Simulation summary

CuTe (#225) | LDA | density of states within about 0.2 eV of the Fermi level: 0.508 states/eV per atom | mean Fermi velocity: 9.453 10⁵ m/s | shear modulus (Hill average): 30.12 GPa | Young's modulus (Hill average): 81.42 GPa | Poisson's ratio (Hill average): 0.352 | longitudinal speed of sound in a polycrystal: 4.028 km/s